First-principles data

## a bilayer of GaSe-type GaInTe2 (Te-Ga-In-Te from the bottom) on GaSe-type GaInTe2 (Te-In-Ga-Te from the bottom) in AbbA AccA stacking, sites lettered from the bottom, anions in capitals
optB86b-vdW results
remark: not checked against measurements; sensitive to the choice of valence shells
relative stacking energy (reference: AbbA BaaB): 98.54 meV per unit cell
interlayer spacing d (between the facing atomic planes): 4.204 angstrom